Computed values

Q: What does rev-vdW-DF2 give for the band of the antisymmetric deformation of CH3 bonded to Si (6 modes per cell) at the reacting site before the step O-SiMe3* + [AlMe2(OiPr)]2 → O-Al2Me3(OiPr)2* + SiMe4 (earlier: SiMe3(NMe2) binds at O-H and loses NMe2 as HNMe2) on (101)-oriented alpha-cristobalite SiO2 with 4.9 Q3 Si-OH surface sites per nm² (lateral cell size 1.6 nm²) (remark: such values missed their lab check in r2SCAN+rVV10)?
A: The intensity-weighted mean harmonic frequency is 1414 cm^-1.